DFT results

HSE06 on r2SCAN geometries predicts that a Ga atom (bonded to 4 O; 3.13 Å from the defect) at interstitial H (charge -1; as H on metal; nearest metals Ga at 1.6 Å, Ga at 2.6 Å, In at 2.7 Å, Zn at 2.9 Å and Ga at 3.0 Å) in amorphous InGaZnO4 (remark: such values missed their lab check; a learned potential made the glass; usually not the lowest form at this charge) has a ⁷¹Ga QCC (C_Q) of 21.3 MHz.